We ran SOGGA on a (110)-cut slab of TiCo2Si (thickness of about 8 Å, with substitution of the outermost Co by Fe) (remark: doubtful) and found that its density of electronic states g(E) within roughly 0.2 eV on either side of the Fermi level is 0.773 states/eV per atom. When the (10-10) surface of FePt5 (space group P-62m) (16.5 Å film) is calculated with HSE06, the density of electronic states g(E) within roughly 0.2 eV on either side of the Fermi level is 0.484 states/eV per atom, the spin polarization P close to the Fermi level is -45.47 % and the maximum atom-resolved spin moment is 3.826 μ_B. We ran PBEsol on Pd3AgTe (space group P21/m) and found that its density of electronic states g(E) within roughly 0.2 eV on either side of the Fermi level is 0.392 states/eV per atom, its modulus of rigidity (Hill average) is 26.68 GPa, its isotropic Young's modulus in the Voigt–Reuss–Hill (VRH) scheme is 75.15 GPa, its Poisson's ratio ν_H in the Hill approximation is 0.408, its longitudinal sound speed in the polycrystalline material is 3.925 km s⁻¹ and its polycrystalline shear wave velocity is 1.547 km s⁻¹. We ran r2SCAN on a (100)-oriented surface of Mg4Zr5 (space group I4/mmm) (d_slab = 14.1 Å) and found that its density of electronic states g(E) within roughly 0.2 eV on either side of the Fermi level is 1.087 states/eV per atom. We ran r2SCAN on a (001)-oriented surface of Ag2Cu3Al2 (space group C2/m) (d_slab = 20.8 Å) and found that its density of electronic states g(E) within roughly 0.2 eV on either side of the Fermi level is 0.263 states/eV per atom. When Sr2PdIn2Sn4 (space group I4/mmm) is calculated with r²SCAN+D3(BJ)-ATM, the density of electronic states g(E) within roughly 0.2 eV on either side of the Fermi level is 0.512 states/eV per atom. We ran LDA on a (100)-oriented surface of Mn2B (space group I4/mcm) (d_slab = 5.0 Å) (remark: doubtful) and found that its density of electronic states g(E) within roughly 0.2 eV on either side of the Fermi level is 0.963 states/eV per atom, its spin polarization P close to the Fermi level is 5.36 % and its maximum atom-resolved spin moment is 3.251 μ_B. We ran r2SCAN on Nb2VW (space group Fm-3m) and found that its density of electronic states g(E) within roughly 0.2 eV on either side of the Fermi level is 1.243 states/eV per atom and its average Fermi velocity is 5.143 10⁵ m/s. We ran r2SCAN on a (110)-cut slab of VNi5 (slab thickness ca. 9 Å, Miller indices {311} in the underlying cubic lattice, Cu substitution at the outermost Ni positions) and found that its density of electronic states g(E) within roughly 0.2 eV on either side of the Fermi level is 0.796 states/eV per atom. When a (11-20)-oriented surface of TaAs (space group P6_3/mmc) (d_slab = 10.0 Å) is calculated with SOGGA, the density of electronic states g(E) within roughly 0.2 eV on either side of the Fermi level is 0.422 states/eV per atom. When the (11-20) surface of Ti3NiS6 (space group R-3) (11.5 Å film) is calculated with r2SCAN, the density of electronic states g(E) within roughly 0.2 eV on either side of the Fermi level is 0.378 states/eV per atom. We ran mBEEF on PdNi3 (space group P4/mmm) and found that its density of electronic states g(E) within roughly 0.2 eV on either side of the Fermi level is 1.197 states/eV per atom, its average Fermi velocity is 2.972 10⁵ m/s, its spin polarization P close to the Fermi level is -72.67 % and its maximum atom-resolved spin moment is 0.819 μ_B. When a (010)-oriented surface of Mg8Au3Sn2 (space group Cmmm) (d_slab = 20.5 Å) is calculated with PBEsol, the density of electronic states g(E) within roughly 0.2 eV on either side of the Fermi level is 0.439 states/eV per atom. We ran PBEsol on the (100) surface of Ti4MoIr3 (space group I4/mmm) (10.9 Å film) and found that its density of electronic states g(E) within roughly 0.2 eV on either side of the Fermi level is 0.642 states/eV per atom. When a sheet of Zr3TaTe8 (space group R-3m) (2 layers) is calculated with optPBE-vdW (remark: doubtful), the density of electronic states g(E) within roughly 0.2 eV on either side of the Fermi level is 0.390 states/eV per atom. When a (001)-oriented surface of TaRh2 (space group Cmcm) (d_slab = 3.9 Å) is calculated with HSE06, the density of electronic states g(E) within roughly 0.2 eV on either side of the Fermi level is 0.795 states/eV per atom. When a (001)-cut slab of TiGe (with a thickness of about 9 Å) is calculated with MS1, the density of electronic states g(E) within roughly 0.2 eV on either side of the Fermi level is 0.406 states/eV per atom. When a (010)-oriented surface of Nb2Co3Ag (space group Ama2) (d_slab = 12.4 Å) is calculated with PBEsol, the density of electronic states g(E) within roughly 0.2 eV on either side of the Fermi level is 1.291 states/eV per atom. When the (100) surface of CaMnSb2 (space group P4/nmm) (6.4 Å film) is calculated with PBEsol+SOC (remark: not the ground state), the density of electronic states g(E) within roughly 0.2 eV on either side of the Fermi level is 0.559 states/eV per atom, the maximum atom-resolved spin moment is 2.387 μ_B and the maximum absolute local orbital moment is 0.031 μ_B. We ran r2SCAN on a (10-10)-oriented surface of Sc4Ni2ZnGa (space group R-3m) (d_slab = 3.9 Å) and found that its density of electronic states g(E) within roughly 0.2 eV on either side of the Fermi level is 1.043 states/eV per atom. When Fe2PdAl2B2 (space group Cmmm) is calculated with r²SCAN+rVV10, the density of electronic states g(E) within roughly 0.2 eV on either side of the Fermi level is 0.312 states/eV per atom, the spin polarization P close to the Fermi level is 1.09 % and the maximum atom-resolved spin moment is 1.629 μ_B. When the (100) surface of SrPd2P4 (space group I4/mmm) (3.4 Å film) is calculated with r2SCAN, the density of electronic states g(E) within roughly 0.2 eV on either side of the Fermi level is 0.338 states/eV per atom. We ran HSE06 on a (001)-oriented surface of Ca6Mg5Al (space group Immm) (d_slab = 8.2 Å) and found that its density of electronic states g(E) within roughly 0.2 eV on either side of the Fermi level is 0.650 states/eV per atom. We ran HSE06 on the (100) surface of Co3Si (space group I4/mmm) (7.1 Å film) and found that its density of electronic states g(E) within roughly 0.2 eV on either side of the Fermi level is 0.185 states/eV per atom, its spin polarization P close to the Fermi level is 55.23 % and its maximum atom-resolved spin moment is 1.828 μ_B. We ran SOGGA on YRuSb2 (space group P4/nmm) and found that its density of electronic states g(E) within roughly 0.2 eV on either side of the Fermi level is 0.412 states/eV per atom. When a (10-10)-oriented surface of Cu2Al (space group P-3m1) (d_slab = 3.6 Å) is calculated with HISS, the density of electronic states g(E) within roughly 0.2 eV on either side of the Fermi level is 0.345 states/eV per atom. We ran r2SCAN on a (010)-oriented surface of Zr3Ti2TaN6 (space group C2/m) (d_slab = 9.4 Å) and found that its density of electronic states g(E) within roughly 0.2 eV on either side of the Fermi level is 0.412 states/eV per atom. We ran r2SCAN on the (100) surface of PdZn8 (space group I4/mmm) (8.1 Å film) (remark: doubtful) and found that its density of electronic states g(E) within roughly 0.2 eV on either side of the Fermi level is 0.359 states/eV per atom. When MgYSc4 (space group P4/mmm) is calculated with PBEsol, the density of electronic states g(E) within roughly 0.2 eV on either side of the Fermi level is 1.613 states/eV per atom, the modulus of rigidity (Hill average) is 26.58 GPa, the isotropic Young's modulus in the Voigt–Reuss–Hill (VRH) scheme is 67.77 GPa, the elastic tensor component C11 is 92.91 GPa, the elastic tensor component C12 is 14.51 GPa and the elastic tensor component C13 is 43.79 GPa. When KMnTe2 (space group I-4m2) is calculated with TM, the density of electronic states g(E) within roughly 0.2 eV on either side of the Fermi level is 0.389 states/eV per atom, the average Fermi velocity is 4.195 10⁵ m/s, the spin polarization P close to the Fermi level is 100 % and the maximum atom-resolved spin moment is 3.858 μ_B. When a (010)-oriented surface of Sr2MgPt2Sn3 (space group Cm) (d_slab = 6.6 Å) is calculated with HSE06, the density of electronic states g(E) within roughly 0.2 eV on either side of the Fermi level is 0.317 states/eV per atom. When Rh3Sn4 (space group C2/m) is calculated with SCAN+rVV10, the density of electronic states g(E) within roughly 0.2 eV on either side of the Fermi level is 0.453 states/eV per atom.